We ran DFT (PBEsol) on lutetium scandate (LuScO3) in R3m and found that its formation energy is -3.7 eV/atom.
We ran DFT (PBEsol) on Ga2AlSbAs2 in I-4m2 and found that its formation energy is -0.3 eV/atom.
We ran DFT-LDA on Au2SrSnO4 in P-3m1 and found that its formation energy is -1.2 eV/atom.
When PbAs2S4 in Pnma is calculated with PET-MAD-S 1.6 (machine-learned potential), the formation energy is -0.3 eV/atom.
When ordered Hf0.25Zr0.25Ti0.5O2 in C2/m is calculated with SevenNet-0 (machine-learned potential), the formation energy is -3.1 eV/atom.
We ran PBEsol+D3 on LaBiAl2O6 in P42/mcm (remark: doubtful: it includes the strain energy of another functional's geometry) and found that its formation energy is -2.9 eV/atom.
When SrZrSi2 in Amm2 is calculated with LDA+SOC (remark: doubtful: it includes the strain energy of another functional's geometry), the formation energy is -0.5 eV/atom.
When Zr3VC4 in Pm-3m is calculated with DFT (PBEsol), the formation energy is -0.7 eV/atom.
We ran SevenNet-l3i5 (machine-learned potential) on lithium metathioborate (LiBS2) in P3m1 and found that its formation energy is -0.5 eV/atom.
We ran DFT (PBEsol) on MgSnO2 in P3m1 and found that its formation energy is -1.8 eV/atom.
We ran DFT (PBEsol) on PdIn3 in Pm-3m and found that its formation energy is -0.1 eV/atom.
We ran DFT (PBEsol) on LuTiSi2O7 in C2/c and found that its formation energy is -3.0 eV/atom.
When RuCuAl4 in P4/mmm is calculated with PET-OMAD-S (machine-learned potential), the formation energy is -0.3 eV/atom.
When MgPbBi2 in P4/mmm is calculated with DFT (PBEsol), the formation energy is -0.1 eV/atom.
When YPbPS in P4/mmm is calculated with MACE-MPA-0 (machine-learned potential), the formation energy is -1.0 eV/atom.
When Mg4ZnSe5 in I4/m is calculated with r2SCAN meta-GGA (remark: doubtful: it includes the strain energy of another functional's geometry), the formation energy is -1.3 eV/atom.
When BaAg5 in P6/mmm is calculated with DFT (PBEsol), the formation energy is 0.0 eV/atom.
When SnGeSi4 in P3m1 is calculated with rSCAN (remark: doubtful: it includes the strain energy of another functional's geometry), the formation energy is 0.1 eV/atom.
We ran PET-MAD-S 1.6 (machine-learned potential) on ordered NaBiSe1.5S0.5 in Imm2 and found that its formation energy is -0.8 eV/atom.
We ran r2SCAN meta-GGA on Ru2CoSn in Pm-3m (remark: doubtful: it includes the strain energy of another functional's geometry) and found that its formation energy is 0.1 eV/atom.
We ran rVV10 on ordered CdS0.5Se0.5 in Amm2 and found that its formation energy is -0.4 eV/atom.
When MnCo2 in P-3m1 is calculated with DFT (PBE) (remark: doubtful: it includes the strain energy of another functional's geometry), the formation energy is 0.1 eV/atom.
When Al3PAs2 in C2221 is calculated with DFT (PBE), the formation energy is -0.5 eV/atom.
When hexagonal NaW3O9 in P6/mmm is calculated with DFT (PBEsol) (remark: doubtful: it includes the strain energy of another functional's geometry), the formation energy is -2.2 eV/atom.